Q: What does HSE06 + transition-state theory with a kT/h prefactor give for a silicon dangling bond with two O back-bonds and one Si back-bond near the SiO$_2$/Si(110) interface (1.4 Å into the amorphous SiO2 from interface 1, total charge 0, reaction: Si• + H2O → Si-OH + H) (remark: one path at one site in one model; the released atom ends up bonded, not free; an end point may not be fully relaxed; more than one step, with one saddle converged; not checked against measurements)?
A: The log10 of the ZPE-corrected reverse rate constant in s⁻¹ at 125 °C is 0.1 and the log10 of the ZPE-corrected reverse rate constant in s⁻¹ at 400 °C is 5.5.

Task: estimate the HISS result for a substitutional fluorine impurity (F_O) in amorphous In$_2$O$_3$ (site: O, original coordination: 4 In (2.13, 2.14, 2.31, 2.34 Å)) (remark: a learned potential made the glass; not checked against measurements; one site in one model; the ion has left its site, so it's more like an interstitial near a neutral vacancy).
Answer: trap depth E$_c$ − E$_t$ (+/-) -0.21 eV

Q: What does a mean-field microkinetic model on r2SCAN+rVV10//rev-vdW-DF2 (worse than guessing on published processes) give for thermal ALD of Ni2Si on Ni-terminated δ-Ni2Si(100) (axes b < a < c) from Ni(dmap)2, then SiH3N(CH3)2 (doses: 10 Pa for 2 s then 100 Pa for 10 s, with 5 s purges, dmap: 1-dimethylamino-2-propoxide) (remark: this model missed its lab check; growth from the precursor alone may be false; the model has no sink for the precursor's carbon, so any that stays limits growth; saturation is unsure, as dense layers rebuild the surface; no growth of Ni2Si, with solid C favoured; that may be false, as this functional puts deposition too far uphill)?
A: The net Ni deposition per ALD cycle at 400 °C is 0.0090 atoms/nm² and the net Si deposition per ALD cycle at 400 °C is 0.018 atoms/nm².

Q: What does r2SCAN give for a F substitutional on O in IGZO (ZnInGaO$_4$) [R3m, No. 160] (site 3a, local environment Ga: 1, Zn: 3, mean bond length at the site 1.98 Å)?
A: The r$_{min}$(F–Zn), charge state q = +1 is 2.13 Å and the displacement of F from the lattice site in charge state +1 is 0.11 Å.

Q: What does HISS give for extra O atom at an interstitial site near the amorphous Al$_2$O$_3$/amorphous InGaZnO$_4$ interface (2.3 Å inside a-InGaZnO$_4$ from interface 1, coordinated by 2 O (q = +2) or by 2 Ga and 1 Zn (q = -2)) (remark: one site in one model; a metastable level in HSE06; the defect moves or rebonds away from this site; not converged with the cell's size; the same calculation in HSE06 missed its lab check)?
A: The trap energy E$_T$ − E$_V$ for the 0/-1 transition, with respect to the a-InGaZnO$_4$ valence band is 2.49 eV.

Task: estimate the optB88-vdW//PBE0-D3(BJ) result for the gas-phase reaction cyclo[C(CH3)CH2CH2CHCHCH] → cyclo[C(CH3)CH2CHCHCHCH] + H.
Answer: Δ$_r$H(298 K) 298.1 kJ mol⁻¹

Q: What does B3LYP-D4/C-PCM give for aqueous hydrolysis of Si(OH)$_3$-OH at the Si–O linkage (microsolvated by 3 additional waters, in pure water, associative channel) (remark: this method missed its lab check)?
A: The free-energy increase ΔG at 25 °C between the two states identified by ωB97M-V as setting the barrier is 92.9 kJ mol⁻¹.

Task: estimate the HSE06//r2SCAN+rVV10 result for the reaction N(surface) + 3/2 Cl2(g) → 3 Cl(surface) + 1/2 N2(g) on β-Si$_3$N$_4$(10-10) after N → 3 Cl substitution at 2.3 sites/nm² on the clean surface (1.32 nm² surface cell) (remark: not checked against measurements; a rebuilt layer, which a real surface needn't reach).
Answer: integral reaction energy at this coverage, averaged from zero coverage -6.42 eV

Task: estimate the r2SCAN+rVV10 result for a perovskite-type SrTiO$_3$/SrSnO$_3$ superlattice with (111) interfaces (alternating layers 2 and 2 cation planes thick, mechanically free) (remark: not checked against measurements).
Answer: E$_{form}$ from 0.5 perovskite-type SrTiO$_3$ and 0.5 perovskite-type SrSnO$_3$ 48.4 meV per formula unit

Q: What does r2SCAN ΔSCF on r2SCAN+rVV10 geometries give for a C atom (bonded to 3 H and C; one of 4 alike) of intact adsorbed SiH3(NiPr2) on O-precovered Ru(0001) (0.25 ML, hcp sites, 2×2) (surface concentration Γ = 0.99 nm⁻²) (remark: not checked against measurements; at best metastable, as a reacted form is lower)?
A: The C 1s core-level shift in the initial-state approximation (referenced to C bonded to 3 H and C in gas-phase SiH$_3$(NiPr$_2$), with the pre-adsorption work function added) is 0.81 eV.

Q: What does transition-state theory on rev-vdW-DF2//r2SCAN+rVV10 (no better than guessing on published processes) give for the initial uptake of MoO2Cl2 after the inhibitor 3-hexyne (100 Pa; a layer with a one-molecule gap in each cell wherever it stays) on bare Co(0001) versus amorphous HfO2 with 6.7 OH per nm² (precursor at 10 Pa) (remark: this method missed its lab check on sticking probabilities; first steps on ideal surfaces, not a film's selectivity; one patch of a glass that a learned potential made; this approach missed its lab check on selectivity; uptake on Co(0001) may be too high)?
A: The log10 of the Co(0001)/HfO$_2$ uptake rate ratio at 250 °C is 0.0 and the log10 of the Co(0001)/HfO$_2$ uptake rate ratio at 400 °C is -0.5.

Task: estimate the LC-ωPBE-D3(BJ)/SMD//B3LYP-D4 with no outer waters result for the reaction [Ru(H$_2$O)$_6$]³⁺ + C$_4$H$_4$O$_6$²⁻ ⇌ [Ru(C$_4$H$_4$O$_6$)(H$_2$O)$_4$]⁺ + 2 H$_2$O in aqueous solution (ligand, in any protonation state: L-tartrate) (remark: the same calculation in ωB97M-V/SMD missed its lab check; the method's mean absolute error on like measurements is 8.8 log units).
Answer: binding constant expressed as log10 K at 25 °C 23.9

Task: estimate the rev-vdW-DF2 result for a 4-layer stack of H-MoTe2 in AbA BcB CbC BcB stacking (stacking written from the bottom layer up, anion sites capitalized) (remark: not checked against measurements).
Answer: avg. ESP at layer 2 atoms minus avg. ESP at layer 1 atoms (bottom-up numbering) -45.5 mV, avg. ESP at layer 3 atoms minus avg. ESP at layer 2 atoms (bottom-up numbering) -1.8 mV and avg. ESP at layer 4 atoms minus avg. ESP at layer 3 atoms (bottom-up numbering) -9.7 mV

Task: estimate the transition-state theory on optB88-vdW//r2SCAN+rVV10 result for the reaction Mo(cht)(CO)3 → Mo(cht)(CO)2* + CO* (Mo(cht)(CO)3 = tricarbonyl(cycloheptatriene)molybdenum) at a full inhibitor layer of butanethiol (bound by BuSH → C4H9S* + ½ H2; 5.9 per nm²) on bare Mo(110) (1.54 nm² cell, gas at 10 Pa) (remark: not checked against measurements; from a constrained structure, not a true saddle; the final products' energy is unknown; the inhibitors move aside, over an unknown barrier; the top may be a constrained point on the way into the layer; with estimated vibrations).
Answer: lg(r$_{net}$ / s⁻¹) per site, competing pathways excluded, T = 150 °C -72.6, lg(r$_{net}$ / s⁻¹) per site, competing pathways excluded, T = 250 °C -59.6 and lg(r$_{net}$ / s⁻¹) per site, competing pathways excluded, T = 350 °C -50.7

Q: What does LAK + Landauer transport give for the Σ7 (321) symmetric tilt boundary about [-111] in CsCl-type NiAl with chlorine in place of nickel (areal solute density 3.26 atoms/nm²) (remark: the same calculation in r2SCAN missed its lab check on pure metals' clean boundaries; the solute changed the boundary's structure; may not be converged)?
A: The Δγ$_{GB}$ (specific resistance change from the clean GB) is 0.506 fΩ m², the resistance–area product (RA) is 1.30 fΩ m², the mean reflection coefficient for electrons is 57.5 % and the Landauer conductance per unit area is 0.4434 ×10¹⁵ S/m².

Q: What does RPBE give for Mo5/Ti(0001) (putative global minimum, unreacted with the surface) (remark: the same calculation in r2SCAN+rVV10 missed its lab check; the slab's magnetism may be an artefact)?
A: The energy per atom to break the cluster up completely into isolated adatoms on the surface is 0.65 eV, the energy per atom relative to the bulk metal is 0.81 eV and the E$_b$ = (E$_{slab}$ + n E$_{atom}$ − E$_{cluster}$/slab)/n is 4.84 eV.

Task: estimate the binary-encounter-Bethe (BEB) theory on Hartree-Fock orbitals with an ωB97M-V threshold result for gaseous LaH (name: lanthanum monohydride) (remark: not checked against measurements; its ionization threshold is unsure; Hartree-Fock's electronic state may differ from DFT's; spin-contaminated).
Answer: total ionization cross section at an incident electron energy of 50 eV 9.38 Å², total ionization cross section at an incident electron energy of 70 eV 8.70 Å², total ionization cross section at an incident electron energy of 100 eV 7.65 Å², total ionization cross section at an incident electron energy of 200 eV 5.34 Å², total ionization cross section at an incident electron energy of 500 eV 2.87 Å² and total ionization cross section at an incident electron energy of 1000 eV 1.68 Å²

Q: What does r2SCAN+rVV10 give for AlN, layered hexagonal, buckling suppressed by constraint, In dopant on 25% of cation sites (no applied stress, one SQS realization with cell contents Al$_{36}$In$_{12}$N$_{48}$)?
A: The volume per cation is 21.96 Å^3 and the c/a ratio is 1.301.

Task: estimate the transition-state theory on r2SCAN+rVV10 result for one N2 molecule in non-crystalline Ta$_2$O$_5$ (at the bottleneck of one simulation cell, within a ring of 6 Ta and 6 O, centered 1.48 Å from the nearest atom of the unperturbed glass, shortest contact N···O 2.38 Å) (remark: not checked against measurements; a learned potential made the glass; bonds of the glass change; a lower path may be missing; uncertain by an order of magnitude or more; a real film may be far more permeable).
Answer: base-10 logarithm of the gas permeability of that cell in mol/(m·s·Pa) at 25 °C in the dilute limit -60.2, base-10 logarithm of the gas permeability of that cell in mol/(m·s·Pa) at 200 °C in the dilute limit -43.7 and base-10 logarithm of the gas permeability of that cell in mol/(m·s·Pa) at 400 °C in the dilute limit -35.3

Q: What does a collision-limit estimate on PBE0-D3(BJ) with Lindemann falloff give for the gas-phase reaction cyclo[CH(CH3)CH2CH2CH2CH2CH2] → cyclo[CH2CH2CH2CH2CH2CH] + CH3 (remark: not checked against measurements)?
A: The log10 of the upper-bound rate coefficient in s⁻¹ (300 °C, 100 Pa N$_2$ buffer gas) is -13.3.

Task: estimate the HSE06 on r2SCAN+rVV10 geometries result for zinc-blende AlN doped with 18.8% Zn on the cation sublattice and compensated by 6.25% vacancies on the N sublattice (no applied stress, one SQS realization with cell contents Al$_{39}$Zn$_9$N$_{45}$) (remark: not checked against measurements).
Answer: energy above the wurtzite phase 89.4 meV per formula unit

Task: estimate the a collision-limit estimate on PBE0-D3(BJ) result for the gas-phase reaction [GaH2(NEtMe)]2 → 2 GaH2(NEtMe) (remark: not checked against measurements).
Answer: log10 of the upper limit to the high-pressure-limit rate constant (s⁻¹) at 200 °C 0.4, log10 of the upper limit to the high-pressure-limit rate constant (s⁻¹) at 300 °C 3.9 and log10 of the upper limit to the high-pressure-limit rate constant (s⁻¹) at 400 °C 6.4

Task: estimate the r2SCAN+rVV10 result for an unsupported (110) slab of rutile GeO$_2$ (space group P42/mnm) containing 4 cation layers (2×1 supercell, 2 × (NH substituted for O) per 36 Å² cell on each surface) (remark: not checked against measurements; sensitive to the arrangement of H; the k-mesh can miss a band edge).
Answer: E$_{vac}$ − E$_{CBM}$(bulk) averaged over both faces 3.96 eV

Task: estimate the transition-state theory with Eckart tunneling on PW6B95-D3(BJ)//ωB97X-D3(BJ) result for the formation of CoH(CH$_2$CHCH$_2$)Cl(CO)$_2$ from Co(CH$_2$CHCH$_2$)(CO)$_2$ and HCl by gas-phase oxidative addition (remark: the same calculation in ωB97M-V missed its lab check on rates; may be far slower at low pressure).
Answer: log10 k at 100 °C (high-pressure limit, k in cm³ molecule⁻¹ s⁻¹) -19.7, log10 k at 200 °C (high-pressure limit, k in cm³ molecule⁻¹ s⁻¹) -18.3, log10 k at 300 °C (high-pressure limit, k in cm³ molecule⁻¹ s⁻¹) -17.4 and log10 k at 400 °C (high-pressure limit, k in cm³ molecule⁻¹ s⁻¹) -16.7

Task: estimate the rev-vdW-DF2 result for the reaction CH3CH(CH2)CH3* → CH3C(CH2)CH3* + H* on Al-terminated γ-TiAl(110) (remark: not checked against measurements).
Answer: ΔE$_{rxn}$ (species adsorbed separately) -0.16 eV

Q: What does ωB97X-D3(BJ) give for gaseous OsF4 (name: osmium tetrafluoride) (remark: a ground state's spin is unsure)?
A: The net Hirshfeld charge on the Os atom is 0.85 e, the net charge on each F atom from Hirshfeld population analysis is -0.21 e, the integrated spin density on the Os atom (Hirshfeld partitioning) is 3.21 and the Hirshfeld spin density on each fluorine atom is 0.20.

Task: estimate the harmonic transition-state theory on RPBE//rev-vdW-DF2 result for CHOH* dissociation to CH* + OH* on Si-terminated WSi$_2$(112) (tetragonal phase) (remark: the surface itself rearranges).
Answer: 200 °C forward rate constant, log10(k/s⁻¹) 5.8, 300 °C forward rate constant, log10(k/s⁻¹) 7.0, 400 °C forward rate constant, log10(k/s⁻¹) 7.9 and log10 of the reverse rate coefficient in s⁻¹ per surface site at 300 °C, for unit coverages of the reacting species -10.4

Q: What does harmonic transition-state theory on optB88-vdW//rev-vdW-DF2 give for loss of one H atom from adsorbed SiHCl$_3$ to the surface, forming SiCl$_3$* and H*, on Si-terminated NiSi$_2$(111) (remark: the same calculation in rev-vdW-DF2 missed its lab check on barriers)?
A: The 200 °C forward rate constant, log10(k/s⁻¹) is 7.0, the 300 °C forward rate constant, log10(k/s⁻¹) is 7.9, the 400 °C forward rate constant, log10(k/s⁻¹) is 8.5, the log10 of the reverse rate coefficient in s⁻¹ per surface site at 300 °C, for unit coverages of the reacting species is 1.5 and the log10 of the reactive sticking coefficient at 300 °C is -4.0.

Task: estimate the r2SCAN result for an O atom (bonded to 1 Ga and 2 Zn; 3.17 Å from the defect) at an O vacancy (charge 0; the missing O was bonded to 1 Ga and 2 Zn; nearest metals Ga at 1.6 Å, Zn at 1.7 Å, Zn at 1.8 Å, In at 3.0 Å and Ga at 3.4 Å) in amorphous multicomponent oxide with In, Ga and Zn cations in a mole ratio of 5:1:3 (remark: such values missed their lab check; a learned potential made the glass).
Answer: ¹⁷O quadrupole coupling constant (C_Q) 5.19 MHz and EFG asymmetry parameter η 0.56

Q: What does LDA on rescaled PBEsol geometries give for the (3 2 -1) surface of W [Im-3m] (unreconstructed, vicinal to (110)) (remark: not checked against measurements)?
A: The work function is 4.71 eV.

Q: What does HISS give for interstitial B in monoclinic hafnium(IV) oxide (total spin moment of 1 μB in the +2 charge state and 0 μB in the +1 charge state, with a metastable structure in the +1 charge state) (remark: one charge is never the lowest (negative U); the host also self-traps holes; such barriers missed their lab check, and real ones can be far lower)?
A: The E$_b$,p (classical, CC diagram, q = +1 before capture) is 1.24 eV and the Marcus barrier height for hole trapping at the defect with charge +1 is 1.17 eV.

Q: What does B2GP-PLYP-D3(BJ)//ωB97X-D3(BJ) give for the gas-phase dissociative electron attachment e⁻ + AlCl(OiPr) → Al(OiPr) + Cl⁻ (remark: not checked against measurements)?
A: The thermochemical threshold E$_{th}$(0 K) is -0.54 eV.